Computed values

crystal; space group; system; method; volume [Å³ per atom]
InSiO; R-3m; -; MACE-MPA-0 (machine-learned potential); 16.6
Ti2Cu3Ag3; Pmm2; +1.2% biaxial strain in the (001) plane; DFT-PBEsol; 14.7